Computed values

bixbyite indium sesquioxide, Zr incorporated on the In sublattice, on the 24d site with 6 O neighbours at a mean 2.19 Å, with the pure elements as reservoirs
functional: rev-vdW-DF2 with HSE06 band edges
remark: not checked against measurements
formation energy (EF = Eg/2): -6.46 eV
thermodynamically stable charge state at EF = E_VBM + Eg/2: 1 e

bare (110) face of InP, surface In atom (bonded to 3 P, and to Cl of the adsorbate; 0.3 Å below the adsorbate-free surface's top heavy atom) beside reacted HCl (split into Cl (on In) and H (on P)), coverage 0.68 per nm²
functional: r2SCAN ΔSCF on r2SCAN+rVV10 geometries
remark: its lab check passed, but had no case like this; its calibration, in a metal, may not carry over; other products may be lower
In 3d5/2 BE (vs. E_vac of the adsorbate-free surface, one-point calibration to experiment): 448.89 eV

H/Si(001)-(2×1), band of the bend of GeH bonded to three Si (2 modes per cell) at the reacting site before the step BH3(g) + H* → BH2* + H2(g) (at a surface Ge atom next to Si), 2.4 nm² cell
functional: r2SCAN+rVV10
remark: not checked against measurements; this method's intensities are noisy on Si and Ge, and weak ones by twofold or more
IR intensity per cell from the dynamic dipole normal to the surface: 0.1 km/mol

amorphous HfO2 with 6.7 OH per nm², reaction [CH3S]* + Hf(NMe2)4 → NMe2* + [CH3S]Hf(NMe2)3 (Hf(NMe2)4 = tetrakis(dimethylamido)hafnium) at a full inhibitor layer of methanethiol (bound by MeSH + OH* → CH3S* + H2O; 3.3 per nm²), less one molecule per cell,, 1.19 nm² cell, gas at 10 Pa
functional: transition-state theory on ωB97M-V//r2SCAN+rVV10
remark: not checked against measurements; from a constrained structure, not a true saddle; in the adsorbed product the ligand only bridges to the surface; one patch of a glass that a learned potential made; the products lie above the transition state; with estimated vibrations
base-10 logarithm of the per-site net rate in s⁻¹ at 150 °C, assuming no competing reactions: 0.3
base-10 logarithm of the per-site net rate in s⁻¹ at 250 °C, assuming no competing reactions: 0.8
base-10 logarithm of the per-site net rate in s⁻¹ at 350 °C, assuming no competing reactions: 1.1

NiSi (space group Pnma), (001) surface, outer planes as cut: Si/Ni/Ni/Si at depths of 0.0/0.6/1.3/1.9 Å, axes: 5.2 × 3.4 × 5.6 Å
functional: optB88-vdW//rev-vdW-DF2
remark: not checked against measurements
work function φ: 4.74 eV
measured: NiSi (Pnma): work function 4.84 eV

bare TiN(100) substrate compared with an amorphous Si3N4 substrate exposing 4.3 NH2 and 4.3 NH sites per nm², initial uptake of tricarbonyl(trimethylenemethane)ruthenium after the inhibitor benzotriazole (100 Pa; a full layer wherever it stays), precursor at 10 Pa
functional: transition-state theory on optB88-vdW//r2SCAN+rVV10 (no better than guessing on published processes)
remark: r2SCAN+rVV10 missed its lab check on sticking probabilities; first steps on ideal surfaces, not a film's selectivity; one patch of a glass that a learned potential made; the limits are for a further step that takes 1 s or no time; the slab has a lower form; this approach missed its lab check on selectivity; uptake on Si3N4 may be too low; uptake on TiN(100) is rough
lower-bound estimate of the decadic logarithm of the uptake-rate ratio of TiN(100) to Si3N4 at 150 °C: -44.3
lower-bound estimate of the decadic logarithm of the uptake-rate ratio of TiN(100) to Si3N4 at 250 °C: -36.2
lower-bound estimate of the decadic logarithm of the uptake-rate ratio of TiN(100) to Si3N4 at 350 °C: -30.7
upper limit of log10 of the uptake rate on TiN(100) over that on Si3N4 at 150 °C: -38.5
upper limit of log10 of the uptake rate on TiN(100) over that on Si3N4 at 250 °C: -29.4
upper limit of log10 of the uptake rate on TiN(100) over that on Si3N4 at 350 °C: -25.0

interstitial H in a non-crystalline In-Ga-Zn mixed oxide (In:Ga:Zn = 2:1:1 by moles of metal), 171-atom sample no. 3, Fermi level at the conduction band minimum, against ½H2
functional: HSE06 (relaxed in HSE06)
remark: a learned potential made the glass; not checked against measurements
formation energy of the energetically most favourable site, charge +1: -1.29 eV
most-stable-site formation energy (charge -1, only hydridic H counted at -1): 0.75 eV
formation energy at the energetically preferred site for a hydroxyl beside a pair of trapped electrons, net charge -1: 0.36 eV

an O vacancy with added F near the interface of amorphous HfO2 on amorphous In2O3, 1.3 Å into the amorphous In2O3 from interface 1
functional: HSE06 hybrid DFT
remark: one site in one model; a nearby site is lower; a lower state of another sort isn't counted; a lower structure may be missing; not checked against measurements
E_bind (> 0 if bound) relative to interstitial F 5.8 Å into amorphous In2O3, EF at VBM (a-In2O3): -1.56 eV
fluorine binding energy with respect to interstitial F 5.8 Å into amorphous In2O3 (positive = bound), Fermi level in the middle of the amorphous In2O3 band gap: 0.48 eV
binding energy of F relative to interstitial F at 5.8 Å into the amorphous In2O3, positive for bound, EF at the a-In2O3 CBM: 1.09 eV

a 2-atom Cu cluster on bare GaN(10-10), lowest form found, unreacted with the surface
functional: DFT (PBEsol)
remark: the same calculation in r2SCAN+rVV10 missed its lab check; the flat form isn't level
energy per atom to break the cluster up completely into isolated adatoms on the surface: 0.43 eV
ΔE for detaching one adatom to infinite separation on the surface: 0.86 eV
formation energy per metal atom (reference: bulk metal): 1.26 eV
binding energy per atom relative to free atoms (positive = bound): 2.82 eV

N on O's site in amorphous InGaZnO4 (cooled at 3 K/ps), at an O site originally bonded to Ga at 1.87 Å, Zn at 2.06 Å, In at 2.12 Å
functional: HSE06 (relaxed in HSE06)
remark: a learned potential made the glass; not checked against measurements, and a related check on crystals missed; one site in one model
energy of the oxygen vacancy filling reaction with half a molecule of N2 (defect charge 0 unfilled and -1 filled, Fermi level at the conduction band minimum, negative if favoured): -0.14 eV
energy of the oxygen vacancy filling reaction with half a molecule of N2 (defect charge +2 unfilled and -1 filled, Fermi level at the conduction band minimum, negative if favoured): -0.38 eV

the reaction AlBr3* → AlBr2* + Br* on Al/Sc-terminated Al3Sc(111)
functional: rev-vdW-DF2
remark: this method missed its lab check
energy barrier for the surface reaction from the adsorbed initial state: 0.08 eV
transition-state energy relative to the gas-phase reactant: -1.96 eV

bulk SiGe (F-43m) in which 0.926% of the germanium sites are occupied by boron (impurity density 2.2×10²⁰ cm⁻³), ordered alloy, periodic array of neutral dopants, at the undoped r2SCAN lattice, no spin-orbit coupling
functional: TASK on r2SCAN geometries
remark: the same calculation in HSE06 missed its lab check
calculated change in Eg on adding as many holes to the undoped host in jellium: 0.005 eV
hole optical effective mass (undoped host, same hole concentration, jellium background): 0.264 m_e
unscreened Drude plasma frequency of the pure host with equivalent jellium-compensated hole doping: 1.06 eV

TaCl4(ads) on TaSi2(10-12) with Si termination
functional: detailed balance with unit sticking on optB88-vdW//rev-vdW-DF2
remark: the same calculation in rev-vdW-DF2 missed its lab check on binding energies; some starts fell apart, so it may be short-lived
base-10 logarithm of the desorption rate constant in s⁻¹ at 200 °C: -6.3
base-10 logarithm of the desorption rate constant in s⁻¹ at 300 °C: -2.1
base-10 logarithm of the desorption rate constant in s⁻¹ at 400 °C: 0.9

the reaction NH2NH* → NH2N* + H* on N/Ti-terminated TiN(100)
functional: r2SCAN+rVV10//rev-vdW-DF2
remark: the same calculation in rev-vdW-DF2 missed its lab check
energy barrier for the surface reaction from the adsorbed initial state: 1.52 eV

8-layer stack of BN in Ab Bc Ca Ab Bc Ca Ab Bc stacking, sites lettered from the bottom, anions in capitals
functional: HSE06 on r2SCAN+rVV10 geometries
remark: not checked against measurements
calculated bandgap: 4.93 eV

beta1-Cu3Al (space group Fm-3m)
functional: RPBE
remark: not checked against measurements; the lattice has imaginary phonons at 295 K in one or more functionals
product of bulk resistivity and electron mean free path, ρ₀λ, for constant mean free path: 7.38 ×10⁻¹⁶ Ω m²

alpha-aluminium oxide (space group R-3c), missing Al atom, charge +2, spin 3/2, about C1 symmetry, nucleus: O with 3 Al at 1.87 to 1.93 Å, with the most spin, mean of 2 alike
functional: r2SCAN on HSE06 geometries
remark: a lower, rearranged state exists; the state is in doubt
CQ(¹⁷O): -11.7 MHz
integrated spin magnetization in the atom's Voronoi volume: 0.717 electrons

CNH2 on Mo(111)
functional: rev-vdW-DF2
remark: this method missed its lab check
E_form (ref. CH4(g), NH3(g), H2(g)): 0.51 eV

an isolated pair of neutral Sr atoms, lowest electronic state found, classical scattering by the repulsive part of the potential, Sr striking Sr at rest, by laboratory energy
functional: scalar-relativistic r2SCAN
remark: not checked against measurements
nuclear stopping cross section per target atom at a projectile energy of 200 eV: 528 eV Å²
nuclear stopping cross section per target atom at a projectile energy of 600 eV: 940 eV Å²
nuclear stopping cross section per target atom at a projectile energy of 2000 eV: 1600 eV Å²
nuclear stopping cross section per target atom at a projectile energy of 6000 eV: 2490 eV Å²

reaction 3 IrF6(g) + 19 SiH2I2(g) → Ir3Si5(s) + 9/2 SiF4(g) + 19/2 SiI4(g) + 19 H2(g)
functional: r2SCAN+rVV10//rev-vdW-DF2
remark: this method missed its lab check, putting depositions too far uphill
E_elec(products) − E_elec(reactants): -48.27 eV
Gibbs free energy of reaction at 200 °C and 1 bar partial pressure of each gas: -52.42 eV
Gibbs free energy of reaction at 300 °C and 1 bar partial pressure of each gas: -53.18 eV
Gibbs free energy of reaction at 400 °C and 1 bar partial pressure of each gas: -53.97 eV

gaseous SiMe(NC4H8), name: methyl(pyrrolidino)silicon
functional: ωB97M-V//ωB97X-D3(BJ)
remark: not checked against measurements
ionisation energy (vertical): 7.89 eV
AIE: 7.48 eV

H-covered 4H-SiC(0001) with bilayer steps, apart from the reacting sites, reaction SiH2(g) → SiH2* (addition to dangling bonds; the Si atom bridges the two sites) at two neighbouring atoms of a step's edge (bare C and bare C), 2.62 nm² cell
functional: ωB97M-V//r2SCAN+rVV10
remark: r2SCAN+rVV10 missed its lab check on barriers; a lower path may exist; a spin crossing wasn't calculated; a structure isn't fully relaxed
apparent activation energy (TS relative to the separated reactants): -3.72 eV

the gas-phase ion-pair formation e⁻ + ZrH3(SH) → ZrH2(SH)⁺ + H⁻ + e⁻
functional: CCSD(T)//ωB97X-D3(BJ)
remark: not checked against measurements
thermochemical threshold at 0 K: 9.51 eV

gas-phase ion-pair process e⁻ + AsH2(NCO) → AsH2⁺ + NCO⁻ + e⁻
functional: CCSD(T)//ωB97X-D3(BJ)
remark: not checked against measurements
thermochemical threshold at 0 K: 8.94 eV

CuCl(110) facet, vacancy left by removing a top Cu atom (originally bonded to 3 Cl) and 1 Cl, 1.60 nm² cell
functional: ωB97M-V//r2SCAN+rVV10
remark: not checked against measurements; the whole slab distorted, so it may not be the real surface
change in energy once the other metal atoms can change sites: -0.16 eV

polar orthorhombic (Pca21) HfO2 with Al on 12.5% of the cation sites, Ge on 6.25% of the cation sites and compensating vacancies on 3.12% of the O sites, stress-free, one quasi-random Hf26Al4Ge2O62 cell, lowest unconstrained path found for polarization reversal in 32 formula units
functional: r2SCAN+rVV10
remark: the polar phase is strongly distorted
cell volume per cation at the saddle point: 32.54 Å³
calculated bandgap (at the transition state): 4.13 eV

the gas-phase dissociation TeH(SMe) → Te(SMe) + H
functional: r2SCAN-D4//ωB97X-D3(BJ)
remark: not checked against measurements
BDE at 0 K: 2.43 eV

non-crystalline In–Ga–Zn oxide with [In]:[Ga]:[Zn] = 3:1:2, In atom (bonded to 5 O at 2.11 to 2.29 Å), defect-free, quenched sample 3
functional: LAK on r2SCAN geometries
remark: such values missed their lab check, which had only other elements; a learned potential made the glass
¹¹⁵In quadrupolar coupling constant C_Q: 145 MHz

gas-phase dissociative ionization e⁻ + GaHMe → GaMe⁺ + H + 2 e⁻
functional: PBE0-D3(BJ)//ωB97X-D3(BJ)
remark: not checked against measurements
thermochemical threshold at 0 K: 9.32 eV

tetragonal (P42/nmc) HfO2 co-doped with 3.12 at.% Al and 3.12 at.% Nb (cation basis), stress-free, one quasi-random Hf30AlNbO64 cell
functional: HSE06 on r2SCAN+rVV10 geometries
remark: not checked against measurements
HOMO offset relative to the polar orthorhombic Pca2_1 phase, with levels aligned at the anions: -0.18 eV
CBO with respect to the polar Pca21 phase, aligned at the anions: 0.19 eV

wurtzite-type AlN with neodymium substituted on 16.7% of the cation sites, stress-free, one quasi-random Al40Nd8N48 cell
functional: r2SCAN+rVV10
average Bader charge per Al atom: 2.48 e
average Bader charge per Nd atom: 1.85 e
average Bader charge per N atom: -2.38 e

tin-doped tetragonal-phase Hf0.5Zr0.5O2 (P42/nmc), doping level 6.25% of cation sites, clamped to the polar phase's (111) plane at 0% biaxial strain, in its own lowest orientation, one quasi-random Hf15Zr15Sn2O64 cell
functional: DFT-LDA
remark: the same calculation in r2SCAN+rVV10 missed its lab check
direction-averaged clamped-strain static permittivity: 55.6
clamped out-of-plane static dielectric constant, with the fourfold axis tilted about 55° from the normal: 60.1
lowest principal clamped static permittivity ε^S: 29.4
middle principal static relative permittivity at fixed strain: 64.5
highest principal static k value at fixed strain: 72.9